DFT results

Within DFT-PBEsol, the tetragonal Au₅AgZn₄ (110) surface in P4/mmm (4.3 Å thick film) is found to have a surface energy σ of 0.97 J/m².
the tetragonal Fe₄Pt₃Ni (110) surface in P4/mmm (5.6 Å thick film) was studied in PET-OMat-S (machine-learned potential), where its surface energy σ equals 2.21 J/m².
the orthorhombic CaY₂Se₄ (110) surface in Imma (5.8 Å thick film) was studied in DFT-PBEsol, where its surface energy σ equals 0.43 J/m².
The (110) surface of ZrNiCuAl in F-43m (4.3 Å film) was studied in DFT-r2SCAN, where its surface energy σ equals 1.81 J/m².
The (100) surface of ScAlGe in C2/m (4.1 Å film) was studied in DFT-PBEsol, where its surface energy σ equals 1.22 J/m².
the tetragonal CaCoSi (100) surface in P4/nmm (13.5 Å thick film) was studied in PET-OMat-S (machine-learned potential), where its surface energy σ equals 1.07 J/m².
the orthorhombic Rb₂LiAs (010) surface in Cmcm (16.4 Å thick film) was studied in rMS-RPBEl (remark: doubtful: it includes the strain energy of another functional's geometry), where its surface energy σ equals 0.42 J/m².
Within DFT-HSE06, the (001) surface plane of monoclinic CuSbS₂ (copper antimony disulphide) in C2/c (5.3 Å thick film) (remark: doubtful: it includes the strain energy of another functional's geometry) is found to have a surface energy σ of 0.07 J/m².
The (110) surface of AgAlO2 in I-42d (5.2 Å film) was studied in MACE-MPA-0 (machine-learned potential), where its surface energy σ equals 1.17 J/m².
The (311) surface of USi3 in Pm-3m (12.0 Å film) was studied in PET-MAD-S 1.6 (machine-learned potential), where its surface energy σ equals 1.79 J/m².
The (110) surface plane of vacancy-ordered double perovskite rubidium hexabromopalladate(IV) (14.6 Å thick film) was studied in DFT-PBEsol, where its surface energy σ equals 0.11 J/m².
The (010) surface of Hf2Mo3Si4 in P21/c (10.0 Å film) was studied in vdW-DF3-opt2 (remark: doubtful: it includes the strain energy of another functional's geometry), where its surface energy σ equals 2.51 J/m².
Within MACE-MPA-0 (machine-learned potential), the (010) surface of Ga3PAs2 in Cc (11.8 Å film) is found to have a surface energy σ of 0.66 J/m².
Within r²SCAN+SOC, the tetragonal Ta₄AlSi (100) surface in I422 (9.3 Å thick film) is found to have a surface energy σ of 3.15 J/m².
the orthorhombic Cs₂AgVS₄ (010) surface in Fddd (17.4 Å thick film) was studied in DFT-r2SCAN, where its surface energy σ equals 0.24 J/m².
The (11-20) surface of CsAcTe2 in R-3m (4.8 Å film) was studied in DFT-HSE06, where its surface energy σ equals 0.33 J/m².
the rhombohedral Co₃Ni (11-20) surface in R-3m (7.3 Å thick film) was studied in SevenNet-l3i5 (machine-learned potential), where its surface energy σ equals 2.59 J/m².
Within MS2, the (001) surface of BeP2 in P41212 (4.2 Å film) (remark: doubtful: it includes the strain energy of another functional's geometry) is found to have a surface energy σ of 0.83 J/m².
the cubic Mg₂YAg (110) surface in F-43m (5.0 Å thick film) was studied in SevenNet-0 (machine-learned potential), where its surface energy σ equals 0.62 J/m².
The (001) surface of V11Co in Immm (12.3 Å film) was studied in DFT (LDA) (remark: doubtful: it includes the strain energy of another functional's geometry), where its surface energy σ equals 3.11 J/m².
Within HISS, the tetragonal YAg₈ (110) surface in I4/mmm (18.6 Å thick film) (remark: doubtful: it includes the strain energy of another functional's geometry) is found to have a surface energy σ of 0.83 J/m².
Within DFT-PBEsol, the monoclinic Ca₃Pd₄Bi₂ (110) surface in C2/m (8.4 Å thick film) is found to have a surface energy σ of 0.90 J/m².
Within optB88-vdW, the (010) surface of Ta5Ru6Pt in Immm (10.2 Å film) (remark: doubtful: it includes the strain energy of another functional's geometry) is found to have a surface energy σ of 2.59 J/m².
the rhombohedral Ru₂PtNiAl₄ (11-20) surface in R-3m (4.2 Å thick film) was studied in PET-OMat-S (machine-learned potential), where its surface energy σ equals 1.82 J/m².
Within r²SCAN+rVV10, the tetragonal ZrTi₂V₂N₅ (110) surface in I4/mmm (4.2 Å thick film) is found to have a surface energy σ of 1.56 J/m².
Within DFT-r2SCAN, the tetragonal MoCu₅ (110) surface in P4/mmm (7.2 Å thick film) is found to have a surface energy σ of 1.97 J/m².
the monoclinic Fe₂Pd₅ (001) surface in C2/c (10.5 Å thick film) was studied in DFT-HSE06 (remark: doubtful: it includes the strain energy of another functional's geometry), where its surface energy σ equals 1.58 J/m².
Within MACE-MPA-0 (machine-learned potential), the (100) surface of IrAgGe2 in Pmn21 (7.4 Å film) is found to have a surface energy σ of 0.71 J/m².
the trigonal KLi₂LuSb₂ (11-20) surface in P-3m1 (6.9 Å thick film) was studied in DFT-HSE06, where its surface energy σ equals 0.51 J/m².
the tetragonal W₈Cr (110) surface in I4/mmm (13.2 Å thick film) was studied in HISS (remark: doubtful: it includes the strain energy of another functional's geometry), where its surface energy σ equals 4.02 J/m².
the monoclinic MgSbSe₂Br (110) surface in C2/m (11.3 Å thick film) was studied in SevenNet-0 (machine-learned potential), where its surface energy σ equals 0.14 J/m².
The (010) surface of VCr5 in Cmmm (6.0 Å film) was studied in DFT-PBEsol, where its surface energy σ equals 3.68 J/m².